Calculated properties

[r²SCAN] SrCaSi2N4 (P2221): calculated minimum direct band gap = 4.04 eV